DFT results

Sr3Zn3Si2 (Cmcm) by r²SCAN => bare plasma frequency ωpl 2.15 eV, square root of the mean-square Fermi velocity 3.28 ×10⁵ m/s, ρλ 37.5 ×10⁻¹⁶ Ω m², minimum unscreened plasma frequency 1.68 eV, maximum plasma energy ħω_p 2.81 eV, product of resistivity and electron mean free path along the most favourable axis 22.5 ×10⁻¹⁶ Ω m²
CsWOBr4 (C2, #5) by r2SCAN+U+rVV10 => occupation n_4p per Br atom 5.4, occupied Br 4p band centre relative to the VBM -1.92 eV